{"formula": "monoclinic (P21/c) ZrO2 with Ca on 3.12% of the cation sites and Nb on 6.25% of the cation sites", "case": "stress-free, one quasi-random Zr29Nb2CaO64 cell", "xc": "HSE06 on r2SCAN+rVV10 geometries", "remark": "not checked against measurements", "energy relative to the polar Pca21 phase [meV per formula unit]": -57.7}
{"formula": "antipolar orthorhombic (Pbca) ZrO2 with C on 3.12% of the anion sites and compensating vacancies on 3.12% of the O sites", "case": "stress-free, Zr32C2O60 cell", "xc": "PBEsol", "remark": "not checked against measurements", "energy relative to the polar Pca21 phase [meV per formula unit]": -4.5}
{"formula": "monoclinic (P21/c) HfO2 with Y on 3.12% of the cation sites and V on 3.12% of the cation sites", "case": "stress-free, one quasi-random Hf30YVO64 cell", "xc": "r²SCAN", "remark": "not checked against measurements", "energy relative to the polar Pca21 phase [meV per formula unit]": -52.6}
{"formula": "t-phase Hf0.25Zr0.75O2 (P42/nmc) with 6.25% Mg (cation-site basis) and 3.12% compensating O vacancies (O-site basis)", "case": "stress-free, one quasi-random Zr23Hf7Mg2O62 cell", "xc": "PBEsol", "remark": "the same calculation in r2SCAN+rVV10 missed its lab check", "energy relative to the polar Pca21 phase [meV per formula unit]": -6.1}
{"formula": "Sr-doped Pbcn HfO2 with 3.12% of the cation sites substituted, charge-compensating vacancies on 1.56% of the O sites and additional uncompensated vacancies on 1.56% of the O sites", "case": "stress-free, one quasi-random Hf31SrO62 cell", "xc": "r2SCAN+rVV10", "remark": "not checked against measurements", "energy relative to the polar Pca21 phase [meV per formula unit]": 85.4}
{"formula": "tetragonal (P42/nmc) phase of ZrO2 with cation-site V on 6.25% of cation sites and anion-site N on 3.12% of anion sites", "case": "stress-free, one quasi-random Zr30V2O62N2 cell", "xc": "PBEsol", "remark": "the same calculation in r2SCAN+rVV10 missed its lab check", "energy relative to the polar Pca21 phase [meV per formula unit]": 3.0}
{"formula": "antipolar orthorhombic (Pbca) ZrO2 with Al on 6.25% of the cation sites and compensating vacancies on 1.56% of the O sites, with the dopants filling adjacent cation planes in turn, normal to the polar phase's c axis", "case": "stress-free, Zr30Al2O63 cell", "xc": "PBEsol", "remark": "not checked against measurements", "energy relative to the polar Pca21 phase [meV per formula unit]": 1.9}
{"formula": "layer-ordered tetragonal (P42/nmc) ZrO2 with Al on 12.5% of cation sites and compensating vacancies on 3.12% of O sites, the dopants filling adjacent cation planes in turn perpendicular to the a axis of the polar phase", "case": "stress-free, Zr28Al4O62 cell", "xc": "PBEsol", "remark": "the same calculation in r2SCAN+rVV10 missed its lab check; the polar phase is strongly distorted", "energy relative to the polar Pca21 phase [meV per formula unit]": -11.3}